{"formula": "B2 N1 P1", "sg": "P-6m2, hexagonal", "case": "Pmm2 chemical order, 0% hetero-pairs", "xc": "DFT-HSE06", "calculated band gap E_g [eV]": 0.7}
{"formula": "C9H7P3", "sg": "P-1, triclinic", "case": "under biaxial strain of +2% in the (001) plane", "xc": "HSE06+D3", "calculated band gap E_g [eV]": 1.9}
{"formula": "Ag2 Cl6 Ga1 Na1", "sg": "R3, rhombohedral", "case": "using the NaAg2InCl6 cell parameters", "xc": "DD-PBE0", "calculated band gap E_g [eV]": 4.1}
{"formula": "ZrTeFI", "sg": "R3m", "xc": "DFT (LDA)", "calculated band gap E_g [eV]": 0.4}